DFT results

PBEsol predicts that LiSrSb in P-6m2 (remark: doubtful) has a mean electronic relative permittivity of 10.35 and a long-wavelength refractive index (mean over directions) of 3.217. HSE06 gives LaAuAl6 in No. 123 a density of states within about 0.2 eV of the Fermi level of 0.212 states/eV per atom. WC gives SrAg2Se2 in No. 164 a mean electron effective mass of 0.07 electron masses. LDA predicts that LiSe3S5 in No. 1 has a formation energy of -0.27 eV per atom.